We ran HSE06+D3 on a sheet of Hf2Se3Te (space group Pm) (2 layers) and found that its calculated lowest direct bandgap is 0.659 eV.
We ran HSE06 on a (11-20)-oriented InAu2Sb surface (space group #187) (film 4.3 angstroms in thickness) (remark: doubtful) and found that its density of states within about 0.2 eV of the Fermi energy is 0.436 states/eV per atom.
When V2Pt3 (space group #139) is calculated with PBEsol, the density of states within about 0.4 eV of the Fermi energy is 0.807 states/eV per atom.
We ran MGGAC on a Zr_{W} center (site 2 of 2) in W2Mo7Pt3 (space group #6) (substituted fraction x = 1/4) and found that its density of states within about 0.4 eV of the Fermi energy is 0.838 states/eV per atom.
We ran HSE12 on a (11-20)-oriented CoCuSnBi surface (space group #156) (film 4.1 angstroms in thickness) and found that its calculated E_gap is 0.0 eV.
We ran PBEsol on Ni substituting for Pt (site 2 of 2) in FePt3 (space group P4/mmm) (1 in 24) and found that its density of states within about 0.4 eV of the Fermi energy is 0.936 states/eV per atom, its spin polarization around the Fermi energy is 0.45 % and its max. atomic spin moment m_s is 3.296 μ_B.
When Li3CuCl4 (space group #160) is calculated with PBEsol, the second-order elastic constant C13 is 21.53 GPa, the second-order elastic constant C33 is 48.67 GPa, the second-order elastic constant C44 is 7.02 GPa, the Poisson's ratio from the Hill-averaged bulk and shear moduli is 0.373, the aggregate compressional wave velocity V_P is 4.293 km/s and the transverse sound velocity v_t of the polycrystalline aggregate is 1.932 km/s.
When a neutral v_{Al} center (site 2 of 3) in ordered In0.5Al1.5BP3 (space group #1) (24-atom supercell, referenced to the pure elements) is calculated with r2SCAN (remark: doubtful: the cell, or its vacuum, may be too small for this result), the energy of formation is 3.2 eV.
We ran vdW-DF3-opt1 on a (101)-oriented Zr4CoGa surface (space group #124) (film 4.1 angstroms in thickness) (remark: doubtful: it includes the strain energy of another functional's geometry) and found that its surface energy σ is 1.9 J/m².
We ran LDA on a (010)-oriented AlBN2 surface (space group #7) (film 16.9 angstroms in thickness) (remark: doubtful: it includes the strain energy of another functional's geometry) and found that its surface energy σ is 2.7 J/m².
When Na3AgAl2B2S8 (space group #5) is calculated with PBEsol, the calculated E_gap is 2.5 eV.
When a neutral v_{I} center (4-fold site) in monoclinic Cs2CdI4 (space group #11) (28-atom supercell, referenced to the pure elements) is calculated with HSE06 (remark: doubtful: it includes the strain energy of another functional's geometry), the energy of formation is 2.7 eV.